Calculated properties

YHPo [P-6m2]
functional: DFT-r2SCAN
hull distance: 0.0 meV atom⁻¹
E_coh per atom: 3.98 eV per atom
ρ_calc: 7.93 g cm⁻³
ΔEf with SOC: -1.038 eV per atom

Y8Ge3Se4S [No. 166]
functional: DFT-r2SCAN
unscreened Drude plasma energy: 3.56 eV
unscreened plasma energy (minimum over polarisation directions): 3.49 eV
energy of the lowest-lying plasmon: 16.17 eV
αs (opaque sample): 63 %
visible transmittance T_vis at a film thickness of 10 nm: 47 %
hyperbolic bandwidth: 0.00 eV

CaFe2O4-type BaLa2O4
functional: DFT-r2SCAN
mean Bader charge on barium atoms: 1.52 e
mean Bader charge on lanthanum atoms: 2.07 e
mean Bader charge on oxygen atoms: -1.42 e

RbMnHP3O10 [No. 5]
functional: r²SCAN+U
logarithmic volume derivative of the magnetic moment: 0.02
bulk modulus of elasticity: 31.7 GPa

RbCeAuTe3 [Cmcm]
functional: r²SCAN+SOC
spin-splitting energy ΔE (VB): 0.00 meV
VB spin-splitting coefficient α: 0.00 eV Å
conduction-band spin splitting: 0.00 meV
conduction-band spin-splitting coefficient α: 0.00 eV Å

SiH4Te [No. 38]
functional: DFT-HSE06
calculated VBM–CBM gap: 3.26 eV

Eu2SnS4 [No. 55]
functional: r²SCAN+rVV10
number of electrons in occupied 3p states per S atom: 4.6
S 3p-band center vs. EF (occupied states): -3.37 eV

PtCu2Au3 [No. 12]
functional: DFT-r2SCAN
mean Bader charge on platinum atoms: -0.41 e
mean Bader charge on copper atoms: 0.36 e
mean Bader charge on gold atoms: -0.10 e

LaAuS2 [No. 57]
functional: DFT-r2SCAN
ΔHf: -1.57 eV per atom

CsMn3O6 [C2/m]
functional: r²SCAN+U shifted to the HSE06 gap
refractive index at 589 nm nearly normal to the ab plane: 1.89
index of refraction for b-polarized light (589 nm): 2.42
real part of the refractive index at 589 nm with the electric field 4° off the a axis: 2.55

Ti3C2Bi [No. 194]
functional: DFT-r2SCAN
remark: metallic, and in good metals electrons carry most of the heat
Pugh's ratio B/G: 1.86
longitudinal sound velocity: 5.74 km/s
transverse sound velocity: 3.21 km/s
average acoustic velocity: 3.57 km/s
Debye temp.: 442 K
minimum lattice contribution to the thermal conductivity: 1.2 W/(m·K)

Ta5VMo6 [No. 71]
functional: DFT-r2SCAN
bulk modulus B0: 239 GPa